First-principles data

crystal	space group	system	method	result
trigonal ZnHgSeTe	P3m1	+3% (001) biaxial strain	r2SCAN	lattice constant a 4.451 Å; lattice constant c 14.04 Å; density 6.515 g/cm³; mean distance to the nearest neighbour 2.615 Å; shortest distance from Se to its first shell of neighbours 2.450 Å; longest distance from Se to its first shell of neighbours 2.715 Å
cubic Al3Ge	Pm-3m	-	r2SCAN	lattice constant a 4.043 Å; density 3.859 g/cm³; mean distance to the nearest neighbour 2.859 Å